With RPBE on r2SCAN geometries, we obtain for Cr interstitial migration in cubic wolfram (W) (Pm-3n) (remark: the same calculation in r2SCAN missed its lab check) a highest saddle-point energy relative to the substitutional solute of 6.00 eV.
Calculations on Pd interstitial migration in tetragonal elemental tantalum (Ta) (P42/mnm) with RPBE on r2SCAN geometries (remark: the same calculation in r2SCAN missed its lab check) yield a highest saddle-point energy relative to the substitutional solute of 4.32 eV.